Computed values

compound; space group; system; functional; remark; result
Zr2NbCN2; P-3m1; same cell size and shape as Zr2VCN2; r²SCAN; -; theoretical VBM–CBM gap 0.00 eV
scheelite-type AgReO4; -; -; r²SCAN; doubtful; theoretical VBM–CBM gap 2.22 eV
zinc-blende AlP; F-43m; -1% biaxial strain parallel to (001); GFN1-xTB (tight binding); -; "strain-induced change in total energy 1.368 meV/atom; mean in-plane stress σ∥ (positive = tensile) -1.050 GPa"
magnesium oxide MgO; -; sheared by +4.5% between the [001] and [110] axes; PBEsol; -; "average nearest-neighbor distance 2.108 angstrom; shortest center-to-vertex distance in the O coordination polyhedron 2.108 angstrom; maximum distance from O to its first-shell neighbors 2.109 angstrom"